DFT results

crystal & symmetry & case & theory & result \\
\hline
B₃P₂As & #25 & neutral B vacancy defect (VB) (site 3 of 4), simulation box of 24 atoms & GGA-PBEsol & computed energy gap between occupied and unoccupied states 0.000 eV \\
BeCu₂SiTe₄ & #121 & - & HSE06 & computed max. energy gap near EF 0.885 eV; computed energy gap between occupied and unoccupied states 0.885 eV \\